Simulation summary

Calculations on the gas-phase ligand-exchange reaction GaF3 + SiCl(CH3)3 → GaClF2 + SiF(CH3)3 with r²SCAN-D4//ωB97X-D3(BJ) (remark: not checked against measurements) yield an enthalpy change of the reaction at 298 K of -74.5 kJ/mol.
Calculations on the TiN/o-HfO2/TiN stack in short circuit ((001)-oriented Pca2_1 film, Ti-terminated (111) electrodes) (8 cation planes thick, rock-salt TiN strained to fit the film, abrupt single-domain model, polarization counted from cubic fluorite, with 1/2 F added for each outermost cation at its top interface) with PBEsol with a finer k-mesh on r²SCAN+rVV10 geometries (remark: not checked against measurements) yield an E_up − E_down per unit area of -0.21 J/m^2.
With harmonic transition-state theory on r²SCAN+rVV10//rev-vdW-DF2, we obtain for the reaction MoOBr* → MoBr* + O* on Mo/Si-terminated tetragonal MoSi2(110) (remark: the same calculation in rev-vdW-DF2 missed its lab check on barriers; the saddle has no imaginary mode on a rigid slab) a log10 of the rate constant of the forward reaction in s⁻¹ at 200 °C of -2.0, a log10 of the rate constant of the forward reaction in s⁻¹ at 300 °C of 0.6, a log10 of the rate constant of the forward reaction in s⁻¹ at 400 °C of 2.4 and a common logarithm of the rate constant of the back reaction in s⁻¹ per site, at 300 °C and unit coverages of 7.6.
Calculations on F diffusion along the coincidence interface of Rh(111) with N-terminated wurtzite AlN(000-1) (matched at 4:3 surface cells, rotated by 30°, AlN strained by -0.1% and -0.1%) with GGA-PBEsol (remark: the same calculation in r2SCAN missed its lab check; an idealized interface) yield an activation energy for diffusion along [-101] (including any defect formation energy) of 1.75 eV, an activation energy for diffusion along [1-21] (including any defect formation energy) of 1.75 eV, a change in diffusion activation energy from bulk to boundary (direction of lowest activation energy) of -0.72 eV and an activation energy in the easiest direction minus the bulk value, plus the segregation energy of -2.60 eV.
Calculations on antipolar orthorhombic Pbca Hf0.5Zr0.5O2 with a scandium cation fraction of 12.5% and a compensating oxygen-vacancy concentration of 3.12% of O sites (clamped to the polar phase's (111) plane at +2% biaxial strain, in its own lowest orientation, one quasi-random Hf14Zr14Sc4O62 cell) with HSE06 on r²SCAN+rVV10 geometries (remark: not checked against measurements; the polar phase is strongly distorted) yield a HOMO offset relative to the polar Pca2_1 film, with levels aligned at the anions of -0.04 eV and an anion-aligned conduction band edge, with the polar Pca21 film's conduction band edge as zero of -0.01 eV.
Calculations on an Pd atom occupying an Nb site in amorphous NbN (mean over sites) with r²SCAN (remark: a learned potential made the glass) yield a Bader partial charge of palladium of -0.10 e, a Bader volume of Pd of 16.6 Å^3, a Pd magnetic moment of 0 μ_B and a distance between Pd and the closest atom of 2.13 angstrom.
Calculations on the reaction WCl6(g) + 2 (CH3)2NNH2(g) → W(s) + 2 CH3NCH2(g) + N2(g) + 6 HCl(g) with CCSD(T) with measured sublimation enthalpies yield a reaction enthalpy at 298 K of -0.20 eV.
With r²SCAN+rVV10, we obtain for a neutral 180° wall between polar domains in SnS-structured monolayer PbGeS2 (top Ge–S, bottom Pb–S) (started between two rows, two walls per 6 cells) (remark: not checked against measurements; the wall may be at a saddle, and functionals differ widely) a domain wall energy (negative if stripe domains are favored) of 70.61 meV/Å and a ratio of the peak polar displacement between domain walls to that of the monodomain layer of 1.03.
Calculations on one Ne atom in amorphous SnO2 (at one cell's bottleneck, in a ring of 4 Sn and 4 O atoms, centred 0.65 Å from the nearest atom of the undisturbed glass, closest contact Ne to O 2.18 Å) with r²SCAN+rVV10 (remark: not checked against measurements; a learned potential made the glass; bonds of the glass change) yield a permeation activation energy E_P (maximum along the most favorable pathway through the glass, measured from the free gas) of 3.15 eV, a diffusion barrier (highest point on the lowest-barrier path through the glass, relative to the lowest-energy site) of 2.49 eV and a zero-point vibrational energy correction to the permeation barrier height of 0.04 eV.
Calculations on the aqueous cleavage of the Si-O bond of Si(NH2)3-OSiH3 (a cluster model of silicon oxynitride) by HF with HCl (3 further explicit waters, etchant at 1 mol/L, its parts already together, associative path) with ωB97M-V/SMD//B3LYP-D4 (remark: this method missed its lab check) yield a third-intermediate (adduct) electronic energy relative to the reactants at infinite separation of -173.7 kJ/mol, a ΔE_elec(separated reactants → TS4, H transfer) of -158.1 kJ/mol, an electronic energy ΔE of the fourth reaction intermediate (adduct) referenced to infinitely separated reactants of -161.9 kJ/mol, a ΔE_elec of TS5 (Si-O bond rupture) relative to infinitely separated reactants of -158.3 kJ/mol and a ΔE_el(separated reactants → product complex) of -247.7 kJ/mol.
With r²SCAN with HSE06 band edges, we obtain for interstitial Ag in HfZrO4 in P-1 (an ordered alloy) (remark: a lower state may be missing; less sure for a partly filled d or f shell; the carriers may be the host's own; an unsure finite-size correction; the host's gap may be too narrow) a trap level E_t − E_v (3+/2+) of 1.29 eV and a trap depth E_c − E_t (3+/2+) of 4.09 eV.
With LC-ωPBE-D3(BJ)/SMD//B3LYP-D4, we obtain for H2O2 cleavage of the Sc-N bond in Sc(OH)F(H2O)-NHSc(OH)2(H2O), a cluster model of ScN, in aqueous solution, with the O-O bond of H2O2 left intact (3 further explicit waters, etchant at 1 mol/L, a path on which the metal first binds the new group) (remark: this method missed its lab check; includes the metal's uptake of water; the metal may hold too few waters; forms with a further bridge, which can be much lower, were left out) a Gibbs free energy of the reactant complex relative to the separated reactants at 25 °C of -66.5 kJ/mol, a Gibbs free energy difference ΔG at 25 °C of transition state 1 (Sc-O formation accompanied by H transfer) with respect to the sum of the isolated reactants of -35.0 kJ/mol, a relative Gibbs energy ΔG of the intermediate (bond uncleaved, incoming non-water group bound to the metal, 25 °C, separated reactants as zero) of -83.1 kJ/mol, a ΔG(TS2, Sc–N cleavage + H transfer) vs. separated reactants at 25 °C of -32.2 kJ/mol and a Gibbs free energy of the product complex relative to the separated reactants at 25 °C of -141.7 kJ/mol.
With ωB97M-V//ωB97X-D3(BJ), we obtain for gaseous S(NMe2)2 (name: bis(dimethylamido)sulfur) an E(cation//cation) − E(cation//neutral) of -1.00 eV.
With HSE06 on r²SCAN geometries, we obtain for an O atom (bonded to 3 Zn; 3.56 Å from the defect) at interstitial H (charge +1; as a hydroxyl; nearest metals Ga at 2.4 Å, Zn at 2.4 Å, Ga at 2.6 Å, Ga at 3.1 Å and Ga at 3.3 Å) in amorphous Ga-Zn mixed oxide with a molar Ga-to-Zn ratio of 2:1 (remark: such values missed their lab check; a learned potential made the glass) an oxygen-17 quadrupolar coupling C_Q of 4.52 MHz.
With HSE06-D3(BJ)//r²SCAN+rVV10, we obtain for the etch step (*O)SiF(CH3)2 + HF(g) → *OH + SiF2(CH3)2(g) (HF breaking the last Si-O back bond) on hydroxylated (101) face of α-cristobalite (SiO2) bearing 4.9 Q³ silanols per nm² (1.63 nm² cell) a computed thin-slab bandgap (before the etch step, surface states included) of 7.30 eV, a vacuum-aligned HOMO level of the starting slab of -8.40 eV, a slab LUMO energy vs. vacuum before the reaction step of -1.10 eV, a computed transition-state bandgap of the thin slab with surface states of 7.34 eV, a computed electronic gap of the thin product slab (surface states included, no gas-phase products present) of 7.75 eV and an E_HOMO of the reacted slab (E_vac = 0, any gas product removed) of -9.19 eV.
Calculations on Pt_5 cluster adsorbed on Rh(111) (lowest heaped or upright form) with GGA-PBEsol yield a closest Pt···Pt contact within the cluster of 2.59 angstrom, a minimum distance to surface Rh atoms of 2.54 angstrom, a q_B(cluster) of -0.52 e, a Hirshfeld net spin population N↑ − N↓ of the cluster of 0.0 μ_B and an E_adh, frozen free-cluster reference (positive = bound) of 12.15 eV.